We ran r2SCAN on CoSb2-type iridium dinitride and found that its formation energy is 0.31 eV atom⁻¹.
We ran HSE06 on MgGa2SnN4 in Pmn21 and found that its formation energy is -0.44 eV atom⁻¹.
We ran r2SCAN on In11S16 in P-4m2 and found that its formation energy is -0.74 eV atom⁻¹.
We ran r2SCAN on YTa₂Ga₄ in I4/mmm and found that its formation energy is -0.47 eV atom⁻¹.
We ran r2SCAN on Ac₆OsO₁₂ in R3̄ and found that its formation energy is -3.14 eV atom⁻¹.
We ran r2SCAN on Sc₂Zr₃N₄ in C2/m and found that its formation energy is -1.83 eV atom⁻¹.
We ran r2SCAN+rVV10 on Sc6CoSb2 in P-62m and found that its formation energy is -0.66 eV atom⁻¹.
When Mn₃Co₄Al in P4/mmm is calculated with r2SCAN, the formation energy is -0.23 eV atom⁻¹.
When bismuthyl fluoride in Pbcm is calculated with r2SCAN, the formation energy is -1.95 eV atom⁻¹.
When ZnBiSb in P1 is calculated with r2SCAN+rVV10, the formation energy is 0.11 eV atom⁻¹.
When tetragonal AGS is calculated with HSE06, the formation energy is -0.64 eV atom⁻¹. In the lab, it shows a formation enthalpy of -302.8 kJ/mol (298 K, EMF).
When NiAs-type nickel bismuthide is calculated with r2SCAN, the formation energy is 0.02 eV atom⁻¹. Experimentally, it has a formation enthalpy of -0.0401 eV/atom (298 K).
We ran r2SCAN+rVV10 on Dy₃Cd₈ in R3̄m and found that its formation energy is -0.34 eV atom⁻¹.
When Sc₂O₂Se in P6₃/mmc is calculated with r2SCAN, the formation energy is -3.23 eV atom⁻¹.
When Nd₃FeO₆ in Cmc2₁ is calculated with r2SCAN, the formation energy is -3.18 eV atom⁻¹.
We ran PBEsol on B2 cobalt monoaluminide in Pm3̄m and found that its formation energy is -0.62 eV atom⁻¹. As measured, CoAl (Pm-3m) has a formation enthalpy of -26.4 kcal/mol, or -0.572 eV/atom (298 K).
We ran r2SCAN on calcium copper titanium oxide in Im3̄ and found that its formation energy is -2.58 eV atom⁻¹.
We ran r2SCAN on CaTi₂S₄ in P1̄ and found that its formation energy is -1.82 eV atom⁻¹.
When LiSrLaF₆ in P6̄ is calculated with HSE06, the formation energy is -3.93 eV atom⁻¹.
We ran r2SCAN+rVV10 on Hg₅Se₄S in R3m and found that its formation energy is -0.22 eV atom⁻¹.
We ran r2SCAN on Pd₈GaSn₂ in P4/mmm and found that its formation energy is -0.50 eV atom⁻¹.
We ran r2SCAN+U on ZnMnSnO₄ in P4₁22 and found that its formation energy is -1.91 eV atom⁻¹.
When SiTeS in P2₁/c is calculated with HSE06+D3, the formation energy is -0.37 eV atom⁻¹.
When Cd₂MnSnO₆ in R3 is calculated with r2SCAN, the formation energy is -1.68 eV atom⁻¹.